First-principles data

* zinc-blende GaAs (F-43m), As on Ga's site next to N on As's site, charge 0, C3v symmetry, local vibrational mode: the highest of 2, 2-fold degenerate: r²SCAN harmonic frequency 622 1/cm, harmonic mode frequency ω (64-site supercell, Brillouin zone sampled at one point) 628 1/cm, harmonic wavenumber after ¹⁴N → ¹⁵N isotopic substitution at the defect N atom 603 1/cm
* gaseous GaCl(NMe2)2, name: chlorobis(dimethylamido)gallium: binary-encounter-Bethe (BEB) theory on G0W0 levels//ωB97X-D3(BJ) (remark: not checked against measurements) total electron ionization cross section at 70 eV 23.2 Å², total electron ionization cross section at 100 eV 22.6 Å², total electron ionization cross section at 200 eV 18.2 Å², total electron ionization cross section at 500 eV 10.9 Å², total electron ionization cross section at 1000 eV 6.70 Å²
* one nitrogen atom introduced into the amorphous Ta50C25N25 structure, in one cell, at the highest saddle of the easiest endless path, with nearby atoms Ta 2.01, C 2.06, Ta 2.09, Ta 2.13 Å away: r²SCAN (remark: a learned potential made the glass) AIM charge of N -1.26 e, approximate volume change per added N atom 4.4 Å^3, largest displacement magnitude among host atoms (on N) 0.62 Å
* amorphous In-Ga-O with In:Ga = 1:2, O atom (bonded to 1 In and 1 Ga at 1.77 to 2.01 Å), quenched structure 4, no defects: LAK on r2SCAN geometries (remark: such values missed their lab check; a learned potential made the glass) ¹⁷O quadrupolar coupling constant C_Q -5.77 MHz
* hydroxylated monoclinic (-111) HfO2 with surface densities of 2.3 × 10¹⁴ cm⁻² terminal OH, 2.3 × 10¹⁴ cm⁻² bridging OH and 2.3 × 10¹⁴ cm⁻² H2O, Cl atom (bonded to Hf of the surface; accepting 3 H bonds from O) of reacted HCl (split into Cl (on Hf) and H (on O)), surface coverage 0.76 nm⁻²: r2SCAN+rVV10 (remark: other products may be lower) d(Cl–Hf_surf) 2.67 Å, smallest hydrogen–acceptor separation in hydrogen bonds donated to this atom by oxygen 2.10 Å, perpendicular height above the outermost heavy atom of the adsorbate-free substrate 0.2 Å
* amorphous Ga-Zn oxide (Ga:Zn = 2:1), O atom (bonded to 2 Ga and 1 Zn; 3.60 Å from the defect) at an O vacancy holding one H (charge +1; as H on metal; the missing O was bonded to 3 Ga; nearest metals Ga at 1.8 Å, Ga at 1.9 Å, Ga at 2.8 Å, Ga at 3.5 Å and Ga at 3.7 Å): r²SCAN (remark: not checked against measurements; a learned potential made the glass; includes a lasting rearrangement of the glass; without the cell's charged background, about 0.2 eV higher per unit of positive charge; with the core hole its sign may differ) ΔE_B(O 1s, initial state) with respect to the pristine-film O average -0.28 eV, O 1s binding energy shift without final-state effects, relative to the same atom in the absence of the defect -0.06 eV
* amorphous Sc2O3 network, one triplet O2 molecule, most favorable site in one cell, center to nearest glass atom 2.02 Å before insertion, shortest contact after insertion 2.40 Å for O–O: r2SCAN+rVV10 (remark: not checked against measurements; a learned potential made the glass; bonds of the glass change; the search can miss sites where the gas takes an electron or reacts) gas insertion energy E_ins (w.r.t. the free gas, negative for binding) 0.61 eV, zero-point vibrational energy (ZPVE) correction to the solution energy 0.05 eV
* bare Al(111) slab, surface Al atom (bonded to 6 Al, and to Cl and Ti of the adsorbate; 0.3 Å above the adsorbate-free surface's top heavy atom) beside the adsorbed product of the step TiCl4 → TiCl3* + Cl*, surface coverage 0.91 nm⁻²: r2SCAN+rVV10 (remark: the product may have lower forms) shortest Al-Al bond distance 2.80 Å, largest bonded Al–Al distance 2.86 Å, Al(surface)-Cl(adsorbate) bond distance 2.50 Å, Al(surface)-Ti(adsorbate) bond distance 3.09 Å
* amorphous SiO2 with one OH group per six Si atoms (Si36O75H6 model), reaction Si-O + HBr → Si-Br + H-O of one molecule with one Si-O bond, one typical bond, r = 1.61 Å, θ(Si–O–Si) = 156°, nearest neighbors of attacked Si: 4 O, of leaving O: 2 Si: transition-state theory on r2SCAN+rVV10 (remark: not checked against measurements; the glass is a bond-switching model; may be several orders of magnitude too high; no tunnelling or back reaction) log10 of the reaction rate constant k in s⁻¹ at 25 °C, starting from the molecular precursor state beside the bond -23.2, log10 of the reaction rate per bond in s⁻¹ at 25 °C, in equilibrium with the gas at 1 bar -29.6
* monoclinic (P21/c) ZrO2 with La on 3.12% of the cation sites, Sc on 3.12% of the cation sites and compensating vacancies on 1.56% of the O sites, stress-free, one quasi-random Zr30LaScO63 cell: DFT-LDA (remark: not checked against measurements) orientationally averaged ε_∞ 5.26
* interstitially incorporated Ti in amorphous Al2O3, net charge 0, mean of the cells: r2SCAN+rVV10 on r2SCAN geometries (remark: not checked against measurements; a learned potential made the glass; charge or spin leaves the guest in some cells; a lower path may be missing) energy barrier to migrate 10 Å from the most stable site 2.92 eV
* normal spinel magnesium aluminate, Au_Al: HSE (remark: this charge state isn't settled) nearest-neighbor Au-O distance (charge state +2) 1.97 Å, off-center displacement of Au (charge state +2) 0.01 Å, nearest-neighbor Au-O distance (charge state +1) 1.99 Å, off-center displacement of Au (charge state +1) 0.00 Å, nearest-neighbor Au-O distance (charge state 0) 2.00 Å, off-center displacement of Au (charge state 0) 0.00 Å
* MgO (Fm-3m), Ga on Mg's site next to Sc on Mg's site, in its lowest form at each charge: r²SCAN (remark: the pair may not be bound; not checked against measurements) relaxation volume ΔV_rel of the +2 charge state, Fermi energy at the valence band edge 5.8 Å^3, Ω_rel for q = +2 with E_F at the conduction-band minimum 25.4 Å^3, minimum dE_f/dε over defect orientations for biaxial tensile strain in the (001) plane, q = +2, E_F at the VBM -89 meV/%, (dE_f/dε_∥)_max over orientations, (001) biaxial strain, tension positive, q = +2, E_F = E_VBM -82 meV/%, strain derivative of the defect formation energy for uniaxial stress along [110] (tensile strain positive), charge state +2, E_F at the VBM, minimum over defect orientations -44 meV/%, maximum strain derivative of the defect formation energy over orientations, uniaxial tension along [110], charge state +2, Fermi level at the VBM -39 meV/%
* Ru-for-Ni substitution at the (101) twin interface in MnP-type NiSi, one solute per 1.01 nm² of boundary area: r²SCAN (remark: not checked against measurements; the fracture surfaces are metastable) Rice-Wang ΔW_sep per solute, most favorable free-surface site on either side of the fracture (< 0 embrittling) -0.48 eV, change in work of separation per area, solute in the most favourable surface site on either side of the fracture -0.08 J/m2, E(solute at its most stable site on either fracture surface) − E(solute substituted in bulk NiSi) -0.36 eV
* hydroxylated α-cristobalite SiO2(101) (single silanols, 4.9 OH/nm²), reaction O-Zr(C5H5)(OH)2* + H2O → O-Zr(OH)3* + CpH (co-reactant's ligand exchange; following O-H* + ZrCp(NMe2)3 → O-Zr(C5H5)(NMe2)2* + HNMe2 and then O-Zr(C5H5)(NMe2)2* + H2O → O-Zr(C5H5)(NMe2)(OH)* + HNMe2 and then O-Zr(C5H5)(NMe2)(OH)* + H2O → O-Zr(C5H5)(OH)2* + HNMe2; the grafted Zr is bonded to one O of the surface), slab area 1.63 nm² per cell: transition-state theory on HSE06-D3(BJ)//r2SCAN+rVV10 with a ωB97M-V cluster correction (remark: r2SCAN+rVV10 missed its lab check on barriers; a higher saddle may lie on the way; a lower path may exist) log10(k/s⁻¹) from the adsorbed state at 300 °C 3.3, log10(k/s⁻¹) from the adsorbed state at 400 °C 4.7
* the aqueous conversion of [Cd(C5H7O2)(OH)(H2O)2] (distorted trigonal bipyramidal, singlet, ligand bound by 2 carbonyl O) to [Cd(C5H7O2)(OH)(H2O)] (tetrahedral, singlet, ligand bound by 2 carbonyl O), balanced by liquid water; ligand, in any protonation state: acetylacetonate: r2SCAN-D4/SMD//B3LYP-D4 with no outer waters (remark: not checked against measurements) standard Gibbs energy change at 25 °C 1.8 kJ/mol